Computed values

When Cl-covered Pd(100) at a coverage of 0.8 Cl atoms/nm², starting from the clean surface (1.21 nm² cell) is calculated with r2SCAN+rVV10 (remark: from a provisional projection; its electronic state is in doubt; r2SCAN+rVV10's magnetism here may be an artefact), the average ICOHP of the Cl-Pd bonds for added Cl coordinated to 4 Pd is -1.29 eV and the average Cl–Pd ICOBI of added Cl atoms coordinated to 4 Pd is 0.19.